First-principles data

Cd2MnS3 in P63mc
functional: LDA
remark: not the ground state; doubtful: it includes the strain energy of another functional's geometry
E_form: -0.48 eV/atom

O6Ti3V in R3
functional: PBEsol
E_form: -2.86 eV/atom